Computed values

Q: What does rigid-ion Morse (force field) give for Ba2ZrTiO6 (#123) (-2% biaxial strain parallel to (110))?
A: The E_strain is 11.07 meV/atom and the mean in-plane normal stress in the tension-positive convention is -6.714 GPa.

Q: What does r²SCAN give for GaAl3Sb2As2 (#6) (uniaxial strain ε = +1% along [010])?
A: The V/N is 26.1 Å³ per atom.